Calculated properties

r²SCAN+U gives rhombohedral MnZrO$_{3}$ (manganese zirconium oxide) (R-3) a magnetic moment of 0.0 μB/atom. derived from HSE06, and from the study of a defect (r²SCAN, against HSE06's band edges, with one trapped carrier's self-interaction removed) gives Li replacing Zn in cubic MgZn$_{3}$Se$_{4}$ (magnesium zinc selenide) (P-43m) an energy distance of the dopant acceptor level from the valence or conduction band edge, whichever is closer of 0.40 eV.